First-principles data

compound & case & theory & remark & Hf-177 isotropic HFCC [MHz] & ¹⁷⁷Hf anisotropic hyperfine parameter b (A∥ = a + 2b) [MHz] \\
\hline
baddeleyite-type HfO₂ & Cᵢ center, charge +1, spin 1/2, about C1 symmetry, nucleus: Hf with 7 O at 2.05 to 2.34 Å and 1 C at 2.32 Å, 2.32 Å from the atom with the most spin & PBEsol on HSE06 geometries & the isotropic part lacks core polarization & -13.9 & -0.49 \\